First-principles data

rev-vdW-DF2 gives Si2H6 adsorbed on Si-terminated tetragonal WSi2(112) precovered with 8.0 Cl per nm² (1.24 nm² cell) (remark: this method missed its lab check on clean surfaces; the surface itself rearranges; the layer has a lower arrangement that the search missed; may include a further rebuilding of the surface) an E_ads (negative if bound) of -0.32 eV and a shift in adsorption energy vs. the clean surface (positive if weaker) of 0.07 eV.
harmonic transition-state theory on rev-vdW-DF2 gives the reaction MoO2Cl2* + B* → MoO2Cl* + BCl* on Mo(110) precovered with 23.2 B per nm² (1.12 nm² cell) (remark: this method missed its lab check on clean surfaces' barriers; the barrier may be far too high, as the path may not begin at the reactant's lowest pose; may be too fast, as any rise to the separated fragments isn't counted) a 200 °C forward rate constant per site at unit coverages, log10(k/s⁻¹) of 0.8, a 300 °C forward rate constant per site at unit coverages, log10(k/s⁻¹) of 2.9 and a 400 °C forward rate constant per site at unit coverages, log10(k/s⁻¹) of 4.3.
PBEsol ΔSCF on r²SCAN+rVV10 geometries predicts that an N atom (bonded to 2 C and Ti; one of 2 alike) of intact adsorbed Ti(NMe2)4 on bare GaN(10-10) (coverage 1.01 per nm²) (remark: not checked against measurements; partly dissociated, with a bond stretched by over 18%) has a N 1s photoemission binding-energy shift ΔE_b from the N site bonded to 2 C and Ti in an isolated TDMAT molecule of 0.40 eV.
HSE06 on r²SCAN geometries predicts that a Zn atom (bonded to 4 O; 3.94 Å from the defect) at an O vacancy with one H 3.8 Å away (charge -1; as H on metal; the missing O was bonded to 3 In and 1 Zn; the metals nearest to the vacant site are Zn at 1.8 Å, In at 1.8 Å, In at 2.2 Å, Zn at 2.9 Å and In at 3.2 Å) in non-crystalline In-Zn oxide of metal composition In:Zn = 2:1 (remark: such values missed their lab check; a learned potential made the glass; it may ionize in a larger cell; metals trap two of the electrons, and in HSE06 such forms are almost never as stable as charge +1) has a C_Q(⁶⁷Zn) of -15.8 MHz.
r²SCAN+rVV10//rev-vdW-DF2 predicts that CH₃CH(CH₃)NH₂/NiAl(100) (Al-terminated) (remark: the same calculation in rev-vdW-DF2 missed its lab check on binding energies) has an adsorption free energy in the harmonic approximation at 200 °C and 10 Pa of -0.32 eV, an adsorption free energy in the harmonic approximation at 300 °C and 10 Pa of -0.07 eV and an adsorption free energy in the harmonic approximation at 400 °C and 10 Pa of 0.18 eV.
r²SCAN+rVV10 predicts that the reaction Zr(NMe2)4 → Zr(NMe2)3* + NMe2* (dissociative adsorption) on clean monoclinic ZrO₂(1̄11) (1.33 nm² cell) (remark: this method missed its lab check on barriers; a higher saddle may lie on the way; a lower path may exist; other bonds change too; the saddle covers only a later part of the step) has an intrinsic activation energy (adsorbed state to transition state) of 1.03 eV and a TS energy relative to isolated reactants of -2.66 eV.
LAK with a full core hole on r²SCAN geometries gives an O atom (neighbours Ga at 1.82 Å (which has 4 O), Ga at 1.86 Å (4 O), In at 2.15 Å (6 O)) in non-crystalline In-Ga oxide of metal composition In:Ga = 1:1 (defect-free, quenched sample 5, 1 eV broadening, energy scale calibrated to ZnO's measured peak) (remark: such values missed their lab check; a learned potential made the glass) an O K-edge onset energy (σ = 0.25 Mb) of 532.42 eV, a centre of gravity of the oxygen K-edge X-ray absorption spectrum over 528–548 eV of 538.79 eV, a X-ray absorption peak energy E_p (O K edge, 1st of 3 peaks) of 534.4 eV, an O K-edge absorption peak energy (2nd of 3 peaks) of 536.1 eV and an energy position of peak 3 of 3 in the O K-edge absorption spectrum of 539.1 eV.
BEEF-vdW on rescaled rev-vdW-DF2 geometries predicts that Sc in place of one Ti atom 1.8 Å below the Si-terminated C54-TiSi2(111) surface (axes a < b < c) (remark: the same calculation in rev-vdW-DF2 missed its lab check on pure metals; the clean surface is partly reconstructed) has a Sc_Ti defect formation energy with chemical potentials from solid Sc and solid Ti of 0.04 eV and a seg. energy (ref. like site at depth 4.7 Å, negative favors this site) of -0.69 eV.